Computed values

MgInI3 (magnesium indium iodide) in Pnma / r²SCAN / E_form: -0.94 eV/atom